formula & symmetry & theory & mean distance from Ge to its 4 nearest neighbours [Å] \\
\hline
Al2 Ge1 P2 Si1 & Cm, No. 8 & r2SCAN & 2.381 \\